gas-phase abstraction Nb((CH3)3CN)(N(CH3)2)3 + OH → Nb(CH3C(CH2)(CH3)N)(N(CH3)2)3 + H2O by ωB97M-V//ωB97X-D3(BJ) (remark: this method missed its lab check on activation energies) -> enthalpy of the doublet transition state relative to the separated reactants at 298 K -10.6 kJ mol⁻¹
gas-phase reaction CH3CH2N(CH3)CH3 → HN(CH3)2 + C2H4 by optB88-vdW//PBE0-D3(BJ) (remark: the same calculation in ωB97M-V missed its lab check on main-group barriers) -> activation enthalpy of an individual reaction step at 298 K 252.1 kJ mol⁻¹